compound  symmetry  system  theory  surface energy [J/m^2]
FrCrSe2  R-3m, #166  (11-20)-oriented surface, 5.8 Å film  r²SCAN  0.4
MgZnO2  Pmmn  (100) surface, 4.5 Å film  SevenNet-0 (machine-learned potential)  1.9